Computed values

According to HSE, a V_N–2H complex near the interface of Si3N4 on the polar Al0.25Ga0.75N faces (1.4 Å into the Al0.25Ga0.75N from interface 1, the metal face, (0001), of Al0.25Ga0.75N against Si3N4) (remark: one site in one model; not checked against measurements) has an EB (positive = exothermic binding) from 2 atomic H, same charge -1 on both sides of the reaction of 3.87 eV and an energy released on binding 2 free H atoms, EF = E_CBM of Al0.25Ga0.75N of 3.87 eV. At the HSE level, an As vacancy with added 2 H near the interface of Al2O3 on Ga-terminated GaAs(001) (1.7 Å into the GaAs from interface 1, the upper cation-terminated (001) face of GaAs against Al2O3) (remark: one site in one model; the defect moves or rebonds away from this site; includes a wider rearrangement of the stack; the passivant doesn't stay bonded at the defect; its depth differs with its charge; not checked against measurements) shows an EB (positive = exothermic binding) from 2 atomic H, same charge +3 on both sides of the reaction of 4.78 eV and an EB (positive = exothermic binding) from 2 atomic H, same charge +2 on both sides of the reaction of 3.83 eV. At the HSE level, defect complex V_O + 2 H near the heterointerface of an amorphous La2O3 film on amorphous SiO2 (1.6 Å into the amorphous SiO2 from interface 1) (remark: one site in one model; the defect moves or rebonds away from this site; the passivant doesn't stay bonded at the defect; an unsure charge correction; its depth differs with its charge; not checked against measurements) shows a binding energy against dissociation into 2 free H atoms (positive = bound), at EF = EV of amorphous La2O3 of 11.20 eV and a total binding energy with respect to 2 isolated H atoms (positive = stable), Fermi level at the middle of the a-La2O3 band gap of 6.47 eV. At the HSE level, an O vacancy with added 2 H near the interface of Al2O3 on GaN(0001) (1.1 Å into the amorphous Al2O3 from interface 1, the Ga face, (0001), of GaN against Al2O3) (remark: one site in one model; includes a wider rearrangement of the stack; a lower structure may be missing; not checked against measurements) shows an EB (positive = exothermic binding) from 2 atomic H, same charge +2 on both sides of the reaction of 4.93 eV and a binding energy vs. 2 free H atoms (bound if > 0), Fermi energy at the centre of the GaN gap of 4.93 eV. At the r²SCAN level, defect complex V_O + 2 H near the heterointerface of an amorphous HfO2 film on amorphous SiO2 (1.5 Å into the amorphous SiO2 from interface 1) (remark: one site in one model; includes a wider rearrangement of the stack; not checked against measurements) shows an EB (positive = exothermic binding) from 2 atomic H, same charge 0 on both sides of the reaction of 5.70 eV. At the r²SCAN level, an O vacancy with added 2 H near the interface of SiO2 on the polar faces of 4H-SiC (0.7 Å into the amorphous SiO2 from interface 2, the C face, (000-1), of 4H-SiC against SiO2) (remark: one site in one model; the passivant doesn't stay bonded at the defect; its depth differs with its charge; not checked against measurements) shows an EB (positive = exothermic binding) from 2 atomic H, same charge +1 on both sides of the reaction of 4.14 eV. According to HSE, an O vacancy with 2 H atoms added near the interface between orthorhombic Hf0.5Zr0.5O2(100) and amorphous SiO2 (1.9 Å into the amorphous SiO2 from interface 1) (remark: one site in one model; the passivant doesn't stay bonded at the defect; not checked against measurements) has an EB (positive = exothermic binding) from 2 atomic H, same charge 0 on both sides of the reaction of 4.30 eV and a binding energy (positive if bound) relative to 2 free H atoms (Fermi level at mid-gap of orthorhombic Hf0.5Zr0.5O2) of 6.07 eV. At the HISS level, a complex of one nitrogen vacancy and 2 hydrogen atoms near the interface of Si3N4 on Si(001) (0.3 Å into the amorphous Si3N4 from interface 1) (remark: one site in one model; the carrier is trapped on other atoms nearby; the defect moves or rebonds away from this site; not checked against measurements) shows an energy gained on binding 2 isolated hydrogen atoms, Fermi level at mid-gap of Si of 8.13 eV.